According to r²SCAN, Cu at the Σ3 (112)[1-10] symmetric tilt grain boundary in bcc Mo (one solute atom per 0.73 nm²) (remark: not checked against measurements) has a free surface segregation energy E_seg (bulk Mo substitutional reference, as-cleaved solute site, exothermic negative) of -1.08 eV.